DFT results

crystal	space group	functional	ΔH$_f$ [eV atom⁻¹]
FeO$_8$RbSe$_2$	P-3	r2SCAN+U	-1.24